Calculated properties

According to Boltzmann transport at a constant relaxation time (r2SCAN's bands fitted to HSE06's, with spin-orbit coupling), orthorhombic distrontium silicide (temperature: 900, bands: hse06, doping: 20) has a Seebeck coefficient with 10²⁰ electrons per cm³ at 900 K from the bands alone of -174 μV/K, a conductivity mass with 10²⁰ electrons per cm³ at 900 K of 0.46 mₑ, a complexity factor with 10²⁰ electrons per cm³ at 900 K of 1.3, a peak power factor with electrons at 900 K for 10 fs of 39.9 μW/(cm K²), a peak power factor with electrons at 900 K for 10 fs along the best axis of 46.2 μW/(cm K²) and a ratio of the best axis's peak power factor with electrons at 900 K to the worst axis's at that doping of 1.3. At the Boltzmann transport at a constant relaxation time (r2SCAN's bands fitted to HSE06's, with spin-orbit coupling) level, α-germanium monoselenide [Pnma, #62] (temperature: 900, bands: hse06, doping: 20) shows a Seebeck coefficient with 10²⁰ electrons per cm³ at 900 K from the bands alone of -301 μV/K, a conductivity mass with 10²⁰ electrons per cm³ at 900 K of 0.38 mₑ, a complexity factor with 10²⁰ electrons per cm³ at 900 K of 8.5, a peak power factor with electrons at 900 K for 10 fs of 101.5 μW/(cm K²), a peak power factor with electrons at 900 K for 10 fs along the best axis of 159.5 μW/(cm K²) and a ratio of the best axis's peak power factor with electrons at 900 K to the worst axis's at that doping of 2.6. At the Boltzmann transport at a constant relaxation time (r2SCAN's bands fitted to HSE06's, with spin-orbit coupling) level, PbSb$_{2}$Te$_{4}$ [R-3m, #166] (temperature: 900, bands: hse06, doping: 20) shows a Seebeck coefficient with 10²⁰ electrons per cm³ at 900 K from the bands alone of -175 μV/K, a conductivity mass with 10²⁰ electrons per cm³ at 900 K of 0.25 mₑ, a complexity factor with 10²⁰ electrons per cm³ at 900 K of 3.4, a peak power factor with electrons at 900 K for 10 fs of 100.6 μW/(cm K²), a peak power factor with electrons at 900 K for 10 fs along the best axis of 124.7 μW/(cm K²) and a ratio of the best axis's peak power factor with electrons at 900 K to the worst axis's at that doping of 1.3. According to Boltzmann transport at a constant relaxation time (r2SCAN's bands fitted to HSE06's, with spin-orbit coupling), CuBS2 [I-42d] (temperature: 900, bands: hse06, doping: 20) has a Seebeck coefficient with 10²⁰ electrons per cm³ at 900 K from the bands alone of -170 μV/K, a conductivity mass with 10²⁰ electrons per cm³ at 900 K of 0.46 mₑ, a complexity factor with 10²⁰ electrons per cm³ at 900 K of 1.2, a peak power factor with electrons at 900 K for 10 fs of 47.8 μW/(cm K²), a peak power factor with electrons at 900 K for 10 fs along the best axis of 59.5 μW/(cm K²) and a ratio of the best axis's peak power factor with electrons at 900 K to the worst axis's at that doping of 1.4.